Formula, System, Functional, Remark, Result
Si(100)-(2×1) surface made up of H–Si–Si–OH dimers with all OH groups on one side of the row, "band of the N-C stretch of CH3 bonded to N (mixed with the C-C stretch of CH3 bonded to C; the lower in wavenumber of 2 such; 3 modes per cell) at the reacting site after the step O-H* + Hf(NEtMe)4 → O-Hf(NEtMe)3* + HNEtMe, lateral cell size 1.2 nm²", PBEsol, the product may have lower forms, average length of the bonds undergoing the stretching vibration 1.451 Å
α-cristobalite SiO2(101) with 4.9 single silanols per nm², "band of the Si-O stretch of OH bonded to Si (mixed with the motion of the slab's own bonds; the lower in wavenumber of 2 such; one mode per cell) at the reacting site after the step O-H* + SiPh(OMe)3 → O-SiPh(OMe)2* + MeOH, 1.6 nm² cell", r²SCAN+rVV10, the product may have lower forms, average length of the bonds undergoing the stretching vibration 1.617 Å; longitudinal interatomic force constant (Cartesian IFC) of the bond 27.8 eV/Å²; assigned motion's contribution to the vibrational band 71 %
a-Si3N4 with NH2 and NH surface densities of 4.3 and 4.3 nm⁻², "band of the symmetric N-H stretch of hydrogen-bonded NH2 bonded to Si (mixed with the antisymmetric N-H stretch of weakly hydrogen-bonded NH2 bonded to Si; one mode per cell), lateral cell size 1.2 nm²", rev-vdW-DF2, "one small patch, and a learned potential made the glass", average length of the bonds undergoing the stretching vibration 1.018 Å
bare AlN(10-10), "band of the C-H stretch of CH3 bonded to Al and Si (one mode per cell) at the reacting site after the step SiMe3(NMe2) → SiMe3* + NMe2*, lateral cell size 0.9 nm²", PBEsol, the product may have lower forms, average length of the bonds undergoing the stretching vibration 1.107 Å
4H-SiC(0001) surface with each topmost Si atom terminated by one H, "band of the Si-H stretch of SiH bonded to three C (3 modes per cell) at the reacting site after the step Si-H* + SiMe3(NMe2) → Si-SiMe3* + HNMe2, lateral cell size 1.0 nm²", rev-vdW-DF2, the product may have lower forms, average length of the bonds undergoing the stretching vibration 1.487 Å
hydroxylated α-Al2O3(0001) with a bridging OH density of 15.3 nm⁻², "band of the Al-O stretch of OH bonded to two Al (mixed with the motion of the slab's own bonds; one mode per cell) at the reacting site after the step O-H* + SiCl4 → O-SiCl3* + HCl, lateral cell size 1.4 nm²", rev-vdW-DF2, the product may have lower forms, average length of the bonds undergoing the stretching vibration 1.816 Å
H-covered Ge(111), "band of the antisymmetric As-H stretch of AsH2 bonded to Ge (one mode per cell) at the reacting site after the step AsH3(g) + H* → AsH2* + H2(g) (at a surface Ge atom), 1.2 nm² cell", r²SCAN+rVV10, the product may have lower forms, average length of the bonds undergoing the stretching vibration 1.523 Å; longitudinal interatomic force constant (Cartesian IFC) of the bond 16.6 eV/Å²
clean GaN(10-10), "band of the N-H stretch of NH bonded to three Ga (one mode per cell) at the reacting site after the step H2O(g) → OH* + H* (at two bonded surface atoms (bare Ga and bare N)), 1.3 nm² cell", rev-vdW-DF2, the product may have lower forms, average length of the bonds undergoing the stretching vibration 1.031 Å